PBEsol predicts that CdSe [F-43m, no. 216] (under uniaxial tension along [100], all other stress components relaxed) has a true tensile stress (at 1% tensile strain) of 0.26 GPa, a true tensile stress (at 2.5% tensile strain) of 0.67 GPa, a true tensile stress (at 5% tensile strain) of 1.44 GPa, a true tensile stress (at 7.5% tensile strain) of 2.32 GPa, a true tensile stress (at 10% tensile strain) of 3.29 GPa and a true tensile stress (at 12.5% tensile strain) of 4.35 GPa.
r2SCAN gives Ru [Fm-3m, no. 225] ([111] tensile test at a constant confining pressure of 8 GPa, other stresses relaxed, stress and strain measured from the hydrostatically compressed state) a true tensile stress (at 1% tensile strain) of 6.44 GPa and a true tensile stress (at 2.5% tensile strain) of 15.5 GPa.
PBEsol predicts that BeO [P63mc, no. 186] (B4 structure, tensile axis ∥ [10-10], uniaxial stress state) has a true tensile stress (at 15% tensile strain) of 39.7 GPa, a true tensile stress (at 16.2% tensile strain) of 39.3 GPa and a true tensile stress (at 17.5% tensile strain) of 35.0 GPa.
PBEsol predicts that Mo5Si3 [I4/mcm, no. 140] (W5Si3-type, uniaxial tension along [001], other stress components relaxed) has a true tensile stress (at 1% tensile strain) of 3.42 GPa, a true tensile stress (at 2.5% tensile strain) of 8.02 GPa, a true tensile stress (at 5% tensile strain) of 14.3 GPa and a true tensile stress (at 7.5% tensile strain) of 19.0 GPa.
r2SCAN gives Al2Pt [Fm-3m, no. 225] (CaF2 prototype, tensile axis ∥ [211], all other σ_ij = 0) (remark: past the first instability in r2SCAN) a true tensile stress (at 7.5% tensile strain) of 7.67 GPa, a true tensile stress (at 8.1% tensile strain) of 7.94 GPa, a true tensile stress (at 8.8% tensile strain) of 7.82 GPa and a true tensile stress (at 10% tensile strain) of 4.75 GPa.
RPBE predicts that an ordered alloy with carbon at a site fraction x = 1/16 on the germanium sublattice of Ge [Fd-3m, no. 227] (charge-neutral Ge15C cell with F-43m symmetry, under [111] uniaxial tensile stress, remaining stresses zero) has a true tensile stress (at 22.5% tensile strain) of 7.66 GPa.
r2SCAN predicts that an ordered alloy with gallium at a site fraction x = 1/8 on the indium sublattice of InP [F-43m, no. 216] (charge-neutral In7GaP8 cell with F-43m symmetry, under [111] uniaxial tensile stress, remaining stresses zero) has a true tensile stress (at 1% tensile strain) of 1.17 GPa, a true tensile stress (at 2.5% tensile strain) of 2.89 GPa, a true tensile stress (at 5% tensile strain) of 5.62 GPa, a true tensile stress (at 7.5% tensile strain) of 8.10 GPa, a true tensile stress (at 10% tensile strain) of 10.2 GPa and a true tensile stress (at 12.5% tensile strain) of 11.7 GPa.
RPBE gives SiC [F-43m, no. 216] (under uniaxial tension along [211], all other stress components relaxed) a true tensile stress (at 15% tensile strain) of 45.1 GPa, a true tensile stress (at 16.6% tensile strain) of 45.8 GPa, a true tensile stress (at 17.5% tensile strain) of 45.3 GPa, a true tensile stress (at 18.8% tensile strain) of 44.4 GPa and a true tensile stress (at 20% tensile strain) of 41.7 GPa.
r2SCAN gives Ag [Fm-3m, no. 225] (under uniaxial tension along [100], all other stress components relaxed) (remark: past the first instability in r2SCAN) a true tensile stress (at 42.5% tensile strain) of 13.3 GPa.
r2SCAN predicts that WC [P-6m2, no. 187] (WC-type, [0001] tension under a constant hydrostatic tensile stress of 2 GPa, other stress components relaxed, stress and strain relative to the hydrostatic state) has a true tensile stress (at 1% tensile strain) of 9.06 GPa, a true tensile stress (at 2.5% tensile strain) of 21.8 GPa, a true tensile stress (at 5% tensile strain) of 40.8 GPa, a true tensile stress (at 7.5% tensile strain) of 57.1 GPa and a true tensile stress (at 10% tensile strain) of 70.8 GPa.
RPBE gives AlCo [Pm-3m, no. 221] ([111] tensile test at a constant confining pressure of 4 GPa, other stresses relaxed, stress and strain measured from the hydrostatically compressed state) a true tensile stress (at 30% tensile strain) of 28.2 GPa and a true tensile stress (at 32.5% tensile strain) of 27.6 GPa.
PBEsol gives Zr [P63/mmc] (in tension along [2-1-10], other stresses relaxed) a true tensile stress (at 1% tensile strain) of 0.97 GPa, a true tensile stress (at 2.5% tensile strain) of 2.14 GPa, a true tensile stress (at 3.1% tensile strain) of 2.45 GPa, a true tensile stress (at 3.8% tensile strain) of 2.62 GPa, a true tensile stress (at 4.4% tensile strain) of 2.60 GPa and a true tensile stress (at 5% tensile strain) of 2.39 GPa.
PBEsol gives an ordered alloy with tin at a site fraction x = 1/8 on the aluminum sublattice of AlN [P63mc, no. 186] (Al7SnN8 on the wurtzite lattice, uncharged Cm cell, tensile loading in the [0001] direction, other stresses held at zero) (remark: may be of another magnetic state; the cell distorts with no load, and only one orientation of that was followed) a true tensile stress (at 1% tensile strain) of 2.80 GPa, a true tensile stress (at 2.5% tensile strain) of 7.11 GPa, a true tensile stress (at 5% tensile strain) of 14.3 GPa, a true tensile stress (at 7.5% tensile strain) of 21.0 GPa, a true tensile stress (at 10% tensile strain) of 26.5 GPa and a true tensile stress (at 12.5% tensile strain) of 29.8 GPa.
RPBE predicts that Si [P63/mmc, no. 194] (hexagonal-diamond structure, in tension along [0001], other stresses relaxed) has a true tensile stress (at 15% tensile strain) of 18.1 GPa, a true tensile stress (at 17.5% tensile strain) of 18.5 GPa, a true tensile stress (at 20% tensile strain) of 18.2 GPa and a true tensile stress (at 22.5% tensile strain) of 17.2 GPa.
RPBE predicts that an ordered alloy with silicon at a site fraction x = 1/8 on the titanium sublattice of TiN [Fm-3m, no. 225] (neutral Ti7SiN8 cell of symmetry Fm-3m, in tension along [100], other stresses relaxed) has a true tensile stress (at 1% tensile strain) of 4.47 GPa, a true tensile stress (at 2.5% tensile strain) of 10.3 GPa, a true tensile stress (at 5% tensile strain) of 17.9 GPa, a true tensile stress (at 7.5% tensile strain) of 23.2 GPa, a true tensile stress (at 8.8% tensile strain) of 25.0 GPa and a true tensile stress (at 10% tensile strain) of 26.0 GPa.
PBEsol predicts that SiO2 [P41212, no. 92] (α-cristobalite structure, tension along [001] under uniaxial stress) (remark: past the first instability in r2SCAN) has a true tensile stress (at 5% tensile strain) of 2.09 GPa, a true tensile stress (at 7.5% tensile strain) of 3.17 GPa, a true tensile stress (at 10% tensile strain) of 4.31 GPa, a true tensile stress (at 12.5% tensile strain) of 5.67 GPa, a true tensile stress (at 13.8% tensile strain) of 6.75 GPa and a true tensile stress (at 14.4% tensile strain) of 7.40 GPa.